Calculated properties

| formula | space group | case | method | remark | result |
|---|---|---|---|---|---|
| amorphous oxide of In and Ga in the atomic ratio 2:1 | - | O atom (bonded to 3 In and 1 Ga; 2.79 Å from the defect) at an O vacancy holding one H (charge +1; as H on metal; the missing O was bonded to 2 In and 1 Ga; nearest metals Ga at 1.9 Å, In at 2.1 Å, In at 2.2 Å, In at 3.4 Å and In at 3.6 Å) | HSE06 on r²SCAN geometries | such values missed their lab check; a learned potential made the glass | ¹⁷O quadrupolar coupling constant C_Q -2.83 MHz |
| bare β-Si3N4(0001) | - | N atom (bonded to 2 C and Hf) of intact adsorbed Hf(NEtMe)4, coverage 0.67 per nm² | r²SCAN ΔSCF on r²SCAN+rVV10 geometries | not checked against measurements; the surface is metastable, as it has a lower form; partly dissociated, with a bond stretched by over 18% | N 1s binding energy shift vs. N bound to 2 C and Hf in gaseous TEMAH 0.52 eV; initial-state N 1s binding energy shift with respect to N bound to 2 C and Hf in gaseous TEMAH 1.54 eV; final-state term ΔE_final of the N 1s binding-energy shift from N with 2 C and one Hf as nearest neighbours in Hf(NEtMe)4 vapour -1.02 eV |
| zinc blende SiGe | F-43m, no. 216 | Mn_{i} center, an ordered alloy, charge +2, spin 5/2, about Td symmetry, nucleus: Mn with 4 Si at 2.51 to 2.52 Å and 6 Ge at 2.83 Å, part of the defect and with the most spin | HSE | not checked against measurements | ⁵⁵Mn quadrupole coupling constant CQ 0.00 MHz |
| Si2N2O | Cmc21 | Al on Si's site next to a vacancy of O, in its lowest form at each charge | HSE | not checked against measurements | lowest diagonal component of the elastic dipole tensor in its principal axes, for charge state +1 and a Fermi level at the valence band edge (positive if it swells the crystal) -0.3 eV; middle of the three eigenvalues of the elastic dipole P, charge state q = +1, Fermi level pinned at the VBM, P > 0 for expansion 9.4 eV; maximum eigenvalue of the elastic dipole tensor Pij for q = +1 and EF = E_VBM (positive = expansive) 11.8 eV |
| amorphous Ga-Zn oxide (Ga:Zn = 5:1) | - | O atom (bonded to 3 Ga at 1.87 to 1.94 Å), defect-free, quenched sample 4 | LAK on r²SCAN geometries | such values missed their lab check; a learned potential made the glass | ¹⁷O quadrupolar coupling constant C_Q 4.94 MHz |
| RhF6* on Si-terminated RhSi(011) (MnP prototype, b < a < c) at a preadsorbed Rh coverage of 20.2 nm⁻² | - | cell cross-section 1.58 nm^2 | RPBE//rev-vdW-DF2 | the same calculation in rev-vdW-DF2 missed its lab check on clean surfaces; an adsorbed state may be short-lived; it may split as it lands | adsorption energy relative to that on the clean surface (positive = destabilized) 1.04 eV |
| GaAl3P4 | P-43m, no. 215 | Pd_{Ga} center, chemically ordered alloy | r²SCAN with HSE06 band edges | - | zero-phonon energy for electron capture at a centre of charge 0 1.16 eV; dFC (electron capture, initial charge state 0) 0.18 eV; average phonon energy for electron capture in charge state 0 38 meV; lower bound on the Huang–Rhys factor S for electron capture in charge state 0 4.8; classical barrier height Eb for radiationless electron capture at defect charge 0 1.32 eV; 300 K emission peak width (FWHM) for capture of a CBM electron by the 0 charge state 0.25 eV |
| a free-standing (001) film of 6 cation layers cut from antipolar orthorhombic (Pbca) ZrO2 | - | indexed on a 10.1 × 5.3 × 5.1 Å cell, bare, doped with 2 La for Zr and 1 O vacancy per 53 Å² cell, dopants in the outermost cation layer | one-shot HSE06 on r²SCAN+rVV10 orbitals and geometries | the same calculation in r2SCAN+rVV10 missed its lab check; the doped film is only metastable with the dopants in the middle | seg. energy w.r.t. mid-film (negative means favorable) -1.086 eV per La |
| β-gallium(III) oxide | C2/m, no. 12 | Ce_{Ga} center, q = +1 defects on Ga(oct) sites at 1E20/cm³, excl. free-carrier scattering | r²SCAN + T-matrix and Boltzmann transport | this method missed its lab check on dopants that give free carriers; the defect's scattering is probably a little low; the longest shear waves are probably too slow | mode-averaged phonon-defect scattering rate at 1 THz with only the interatomic force constants (IFCs) perturbed 0.67 ns⁻¹ |
| MgZn3Se4 | P-43m | Pd on Zn's site, an ordered alloy, with the pure elements as reservoirs | r²SCAN with HSE06 band edges | not checked against measurements | defect formation energy with EF halfway between the VBM and CBM 2.56 eV; defect charge state q (EF at midgap) 0.00 e |
| tungsten | - | (V_{W} + Pt_{W}) complex, lowest-energy structure on the migration pathway | RPBE | the same calculation in PBEsol missed its lab check | relaxation volume -6.4 Å3 |
| an N vacancy with added 2 H near the interface of Si3N4 on the polar faces of Al0.25Ga0.75N | - | 1.4 Å into the Al0.25Ga0.75N from interface 1, the metal face, (0001), of Al0.25Ga0.75N against Si3N4 | HSE | one site in one model; the passivant doesn't stay bonded at the defect; its depth differs with its charge; not checked against measurements | total energy gain from adding 2 free H atoms, charge state +3 throughout 7.29 eV; total energy gain from adding 2 free H atoms, charge state +2 throughout 5.66 eV; dissociation energy into 2 free H atoms, Fermi level at the VBM of Al0.25Ga0.75N 7.29 eV; energy to remove 2 H atoms to the free-atom limit, Fermi level at the Al0.25Ga0.75N midgap 4.87 eV |
| adsorbate-free zinc-blende ZnS(110) surface | - | etch step *ZnCl + HCl(g) → *ZnCl-Cl + H (on 1 S) (HCl splitting its H-Cl bond; once the site has reacted with 1 HCl), 1.22 nm^2 surface supercell | r²SCAN+rVV10 | not checked against measurements; other bonds change too | E(lowest product found) − E(separated reactants) for the same dissociation (product bonding may differ from the equation) -0.50 eV |
| amorphous phase of InGaZnO4 (270 K/ps quench) | - | O atom (neighbours Ga at 1.84 Å (which has 4 O), In at 2.12 Å (4 O), In at 2.16 Å (5 O)), pristine structure from quench run 7, 1 eV line broadening, absolute energy scale set by the measured peak of ZnO | r²SCAN with a full core hole | not checked against measurements; a learned potential made the glass | σ_peak (O K-edge absorption, 1st of 4 peaks) 1.08 Mb; cross section at the 2nd of 4 maxima in the O K-edge NEXAFS 0.90 Mb; absolute height of the 3rd of 4 oxygen K-edge absorption peaks 0.44 Mb; cross section at the 4th of 4 maxima in the O K-edge XANES 0.40 Mb |
| V_O near the m-HfO2(001)/a-SiO2 interface | - | 0.7 Å from interface 1, on the monoclinic HfO2 side | r²SCAN | one site in one model; the defect moves or rebonds away from this site; its rebonding leaves an atom further out short of a bond; the same calculation in HSE06 missed its lab check | defect level (+2/0) measured from the valence band edge of monoclinic HfO2 3.81 eV; defect level (0/-1) measured from the valence band edge of monoclinic HfO2 4.12 eV; defect level (-1/-2) measured from the valence band edge of monoclinic HfO2 4.47 eV |
| the reaction PtI2* → PtI* + I* on Pt(111) | - | - | r²SCAN+rVV10//rev-vdW-DF2 | the same calculation in rev-vdW-DF2 missed its lab check | forward barrier Ea,fwd, referenced to the adsorbed reactant 0.25 eV |
| tetragonal (P42/nmc) Hf0.5Zr0.5O2 with Ho on 12.5% of the cation sites and compensating vacancies on 3.12% of the O sites | - | stress-free, one quasi-random Hf14Zr14Ho4O62 cell | HSE06 on r²SCAN+rVV10 geometries | the same calculation in r2SCAN+rVV10 missed its lab check | relative energy with respect to the ferroelectric Pca2_1 phase -10.7 meV per formula unit |
| GaN(0001) with every outermost Ga singly capped (OH:H2O = 3:1), following OH → Cl ligand exchange at 8.6 nm⁻² | - | removal of one surface atom as GaCl3(g), 1.05 nm^2 surface supercell | rev-vdW-DF2//r²SCAN+rVV10 | not checked against measurements; a rebuilt layer, which a real surface needn't reach; an upper bound; the polar slab has an unscreened field; the starting surface has a lower form | energy required for removal at the least strongly held site found, any ligands being taken from the surface 3.41 eV |
| a-SrTiO3 | - | reaction Sr-O + H2 → Sr-H + H-O of one molecule with one Sr-O bond, a single representative Sr–O bond, 2.59 Å, whose attacked Sr has 7 O nearest neighbours and whose leaving O has 1 Ti and 3 Sr at angles of 89°, 97° and 110° to it, initial bare state | r²SCAN+rVV10 | a learned potential made the glass | Bader charge on Sr at the site of attack 1.63 e; net atomic charge of the leaving O from Bader analysis -1.30 e |
| monoclinic zirconium dioxide | - | Zr_{i} center, M_tot = 0 μ_B at q = +4, M_tot = 1 μ_B at q = +3 | HSE | an unsure charge correction | (+3/+4) CTL above the VBM 2.96 eV; (+3/+4) CTL below the CBM 2.33 eV |
| amorphous oxide of Ga and Zn in the atomic ratio 1:2 | - | O atom (neighbours Zn at 1.83 Å (which has 3 O), Zn at 1.90 Å (4 O), Zn at 1.98 Å (4 O); 2.98 Å from the defect) at an O vacancy (charge +2; the missing O was bonded to 4 Zn; nearest metals Zn at 1.9 Å, Zn at 2.1 Å, Zn at 2.4 Å, Zn at 3.0 Å and Zn at 3.3 Å) | r²SCAN ΔSCF | not checked against measurements; a learned potential made the glass; without the cell's charged background, about 0.2 eV higher per unit of positive charge | O 1s BE shift vs. mean O BE of the defect-free film -0.75 eV |
| HfZrO4 | Pc | La on Zr's site next to W on Hf's site, polar orthorhombic phase, Hf and Zr in alternate (001) planes, charge -3, spin 1, about C1 symmetry, nucleus: O with 1 Hf at 2.02 Å, 1 W at 2.10 Å and 1 La at 2.40 Å, 2.1 Å from the atom with the most spin | r²SCAN on HSE06 geometries | the sign means little, as η is near 1 | oxygen-17 quadrupole coupling constant (QCC) -2.19 MHz |
| amorphous oxide of Ga and Zn in the atomic ratio 1:5 | - | Ga atom (bonded to 4 O; 3.10 Å from the defect) at interstitial H (charge -1; as H on metal; nearest metals Zn at 1.5 Å, Zn at 2.0 Å, Zn at 2.7 Å, Zn at 2.8 Å and Zn at 3.0 Å) | HSE06 on r²SCAN geometries | such values missed their lab check; a learned potential made the glass; usually not the lowest form at this charge | ⁷¹Ga quadrupolar coupling constant C_Q 6.9 MHz |
| Sn-doped polar orthorhombic HfO2 (Pca2₁) with Sn on 6.25% of cation sites | - | (001) film, +2% biaxial strain, one Hf30Sn2O64 SQS, lowest-barrier unconstrained switching path found, 32 f.u. | HSE06 on r²SCAN+rVV10 geometries | - | calculated energy band gap (at the transition state) 5.75 eV |